Calculated properties

- 6-layer stack of BN in Ab Bc Ab Bc Ca Bc stacking, sites labeled bottom to top, uppercase for anions and lowercase for cations: HSE06 on r²SCAN+rVV10 geometries (remark: not checked against measurements) layer-projected weight of the conduction band minimum (CBM) on layer 5 from the bottom 45 %, layer-projected weight of the conduction band minimum (CBM) on layer 6 from the bottom 8 %